DFT results

crystal	symmetry	method	mean Bader charge on yttrium atoms [e]	mean Bader charge on cobalt atoms [e]	mean Bader charge on copper atoms [e]	mean Bader charge on gallium atoms [e]
Ga4Cu3CoY2	P-4m2	r2SCAN	1.74	-0.39	-0.65	-0.29